Computed values

| crystal | symmetry | system | theory | remark | aluminum-27 A-tensor principal value closest to zero [MHz] | aluminum-27 A-tensor principal value ranked second by magnitude [MHz] | ²⁷Al principal hyperfine constant A_ii (largest in magnitude) [MHz] |
|---|---|---|---|---|---|---|---|
| alpha-aluminum oxide | R-3c, #167 | germanium–calcium complex (Ge(Al)–Ca(Al)), charge -1, spin 1/2, about C3 symmetry, nucleus: Al with 6 O at 1.85 to 2.00 Å, 3.54 Å from the atom with the most spin, mean of 3 alike | DFT-HSE06 | this charge is never the stable one; the isotropic part lacks core polarization | 2.78 | 3.20 | 5.13 |
| wurtzite aluminum nitride | - | vacancy–gallium complex (V(Al)–Ga(Al)), charge -2, spin 1/2, about Cs symmetry, nucleus: Al with 4 N at 1.88 to 1.90 Å, 4.6 Å from the atom with the most spin, mean of 2 alike | DFT-HSE06 | the isotropic part lacks core polarization | 0.05 | 0.07 | 3.25 |